First-principles data

Y3ZnAl3Si2 [P-62m] was studied in PBEsol, where its C33 equals 156.7 GPa, its C44 equals 79.17 GPa, its ν_VRH equals 0.237, its polycrystalline P-wave velocity equals 6.066 km s⁻¹, its transverse acoustic velocity v_T in polycrystalline form equals 3.561 km s⁻¹ and its θ_D^el equals 439.8 K.

Within PET-OMAD-S (machine-learned potential), RbY2TlS4 [P-6m2] is found to have a lowest optical-branch frequency at the BZ center (negative for an imaginary mode) of 41.23 cm-1.

Within r2SCAN, InGaAl2P4 [Cm] (under biaxial strain of -1.5% in the (001) plane) is found to have a lowest optical-branch frequency at the BZ center (negative for an imaginary mode) of 67.85 cm-1, an average electronic part of the relative permittivity of 8.310 and a n_∞ (orientational average) of 2.883.

Within HSE06, CuAgZnSiSTe3 [P1] (-1.6% biaxial strain in the (001) plane) is found to have a volume per atom of 25.7 Å³ per atom.

PbCdSn2Se4 [C2/m] was studied in PET-MAD-S 1.6 (machine-learned potential), where its lowest optical-branch frequency at the BZ center (negative for an imaginary mode) equals 31.28 cm-1.

Within PBEsol, VW [Cmmm] is found to have a density of states N(E) averaged over approximately E_F ± 0.2 eV of 0.902 states/eV per atom, a mean carrier speed at the Fermi energy of 5.078 10⁵ m/s, a Drude plasma energy ħω_p averaged over directions of 7.317 eV and a direction-averaged resistivity scaling figure of merit (ρ_0λ) of 5.915 10⁻¹⁶ Ω m².

Within AM05, Al4N3P [Cm] is found to have a m_h* (harmonic average over directions) of 0.387 mₑ.

Within PET-OMat-S (machine-learned potential), Cu4SnSb10 [R3m] is found to have a C44 of 13.66 GPa, a ν_VRH of 0.291, a polycrystalline P-wave velocity of 3.164 km s⁻¹, a transverse acoustic velocity v_T in polycrystalline form of 1.718 km s⁻¹ and a θ_D^el of 178.2 K.

Within HSE06+D3(BJ), CaPS2Br [C2/m] is found to have a calculated minimum direct band gap of 1.259 eV.

Within LDA, SrRuCoAs2 [I-4m2] is found to have a calculated band gap of 0.00 eV.

Within HSE12, CuAl3P2S2 [P-4m2] is found to have a calculated band gap of 2.58 eV.

Within PET-OMat-S (machine-learned potential), Sc2TeSe3 [Cm] is found to have a volume per atom of 23.1 Å³ per atom.

Gd2B [R-3m] was studied in r2SCAN, where its volume per atom equals 25.4 Å³ per atom.

Within r2SCAN, C4SiGe5 [Cm] is found to have a density of states N(E) averaged over approximately E_F ± 0.2 eV of 0.086 states/eV per atom.

Be2Zn3S4Se [I-4m2] was studied in MACE-MPA-0+D3(BJ) (machine-learned potential) (remark: without LO-TO splitting), where its highest optical phonon frequency at Γ equals 560 cm-1.

Within PBEsol, Ag5Pt [Pmmm] (remark: without LO-TO splitting) is found to have a highest optical phonon frequency at Γ of 183 cm-1.